First-principles data

| compound | symmetry | system | observed | method | remark | result |
|---|---|---|---|---|---|---|
| triclinic calcium molybdenum nitride Ca2MoN3 | P-1, #2 | - | - | r2SCAN+rVV10 | - | net magnetization 0.0 μB per atom |
| rhombohedral Al4C3 | - | - | - | r2SCAN, an upper bound | - | ferroelectric double-well depth 0.0 meV atom⁻¹; polarization switching barrier 0.0 meV atom⁻¹ |
| hexagonal HSeY | P-6m2, #187 | - | - | r2SCAN | - | ρ 5.61 g/cm^3; energy relative to competing phases -89 meV atom⁻¹; cohesive energy (E_coh) 4.66 eV atom⁻¹ |
| monoclinic Ba2CNO4Tc | Cm, #8 | - | - | r2SCAN+rVV10 | - | net magnetization 0.0 μB per atom |
| rhombohedral bismuth nickel titanium oxide Bi2NiTiO6 | R3, #146 | - | - | r2SCAN+U, an upper bound | - | ferroelectric double-well depth 29.6 meV atom⁻¹; polarization switching barrier 48.3 meV atom⁻¹ |
| Na3CoF6 | P21/c | - | - | derived from harmonic phonons (r2SCAN+U, with PBEsol+U's Born charges) | - | harmonic CV per unit volume at 298 K from r2SCAN with a Hubbard U correction 2.97 MJ/(m³·K) |
| rhombohedral niobium gallium boride Nb3GaB4 | R-3m, #166 | - | - | r2SCAN | - | ρ 7.17 g/cm^3; energy relative to competing phases 63 meV atom⁻¹; cohesive energy (E_coh) 6.54 eV atom⁻¹; DOS at the Fermi level 0.34 per eV per atom |
| tetragonal intermetallic Zr2Pd | I4/mcm, #140 | - | Zr2Pd (amorphous): density = 7.85 g/cm³ (melt-spun metallic glass, nominal composition) | PBEsol | - | ρ 8.19 g/cm^3; DOS at the Fermi level 1.17 per eV per atom |
| tetragonal potassium niobium nitride KNbN2 | I-42d, #122 | - | - | r2SCAN | - | E_f -1.0 eV atom⁻¹ |
| tetragonal calcium magnesium arsenide CaMgAs | P4/nmm, #129 | - | - | r2SCAN | - | calculated bandgap energy 0.0 eV |
| Pb(HCO2)2 | Imm2 | - | - | r2SCAN | - | high-frequency dielectric constant ε∞ 3.23; lowest optical phonon frequency at Γ -42 cm-1; highest zone-centre vibrational frequency including the LO shift 2978 cm-1 |
| orthorhombic Bi3Cl2LiO4 | Amm2, #38 | - | - | r2SCAN+rVV10 | - | ρ 7.23 g/cm^3; energy relative to competing phases 5 meV atom⁻¹; cohesive energy (E_coh) 3.93 eV atom⁻¹ |
| rhombohedral sodium silver tantalum oxide NaAgTa2O6 | R3, #146 | - | - | an optimally tuned hybrid (PBE-based) | - | tuned fraction of short-range exact exchange 42.6 %; spread Ω of the Wannier function used in the optimal tuning 0.72 Å² |
| triclinic As3H7O18SiTa2 | P1, #1 | - | - | r2SCAN | - | εs 12 |
| orthorhombic F2O6WZr2 | Cmm2, #35 | - | - | r2SCAN+rVV10 | - | ρ 5.77 g/cm^3; energy relative to competing phases 37 meV atom⁻¹; cohesive energy (E_coh) 6.86 eV atom⁻¹ |
| tetragonal BrLaO | P4/nmm, #129 | - | density = 6.11 g/cm³ (PbFCl type, X-ray density from lattice constants, X-ray diffraction) | optB86b-vdW | - | ρ 6.15 g/cm^3; energy relative to competing phases -172 meV atom⁻¹ |
| Li4AgH3 | I4mm | - | - | r2SCAN | - | plasma energy (minimum over polarisation directions) 1.85 eV; solar absorptance αs (flat surface) 55 %; ratio of the second-largest to the largest principal plasma energy 1 |
| monoclinic CdCl2·2H2O | C2/m, #12 | - | - | HSE06 | - | calculated Eg^dir 5.26 eV |
| cubic iron nitride FeN4 | Fd-3m, #227 | - | - | r2SCAN | - | net magnetization 0.4 μB per atom |
| CsCu2P | P4/nmm | - | - | HSE06 | - | calculated Eg^dir 0.99 eV |
| Nd2TiO2Se3 | C2/m | - | - | r2SCAN | 4f moments left out | net magnetization 0.0 μB per atom |
| SiSeS | I212121 | - | SiSeS (phase not stated): density = 2.67 g/cm³ (orthorhombic, shock-synthesised, X-ray density) | r2SCAN | - | ρ 3.15 g/cm^3; energy relative to competing phases 21 meV atom⁻¹; cohesive energy (E_coh) 4.00 eV atom⁻¹ |
| orthorhombic Bi2ClCsF6 | Imm2, #44 | - | - | HSE06 | - | calculated Eg^dir 5.69 eV |
| Rb2ZnTiSe4 | C2 | - | - | r2SCAN | - | E_f -1.3 eV atom⁻¹ |
| hexagonal intermetallic SrCaHg4 | P6/mmm, #191 | - | - | r2SCAN | - | average volume per atom 27 A^3/atom |
| cubic intermetallic CaMgPb2 | Fm-3m, #225 | compare: mixture | - | PBEsol | - | V0 (PBEsol) 26.99 A^3/atom; PBEsol formation energy -0.324 eV atom⁻¹ |
| orthorhombic cesium telluride Cs2Te | Pnma, #62 | - | band gap = 3.3 eV | HSE06 | - | calculated Eg^dir 2.56 eV |
| orthorhombic C2N2Pt | Amm2, #38 | - | - | r2SCAN | - | ρ 4.56 g/cm^3; cohesive energy (E_coh) 5.90 eV atom⁻¹ |
| tetragonal intermetallic Li2ZnIn2 | I41/amd, #141 | - | - | r2SCAN | - | net magnetization 0.0 μB per atom |
| orthorhombic BNb3Re3Si2 | Fmmm, #69 | - | - | r2SCAN | - | calculated bandgap energy 0.0 eV |
| cubic intermetallic Fe3Rh | Fm-3m, #225 | - | - | r2SCAN | - | E_f -0.1 eV atom⁻¹ |
| Zr2InC MAX phase | P63/mmc | wavelength: 633, thickness: 10 | - | PBE, from the optical spectrum | - | conduction-electron plasma energy 3.66 eV |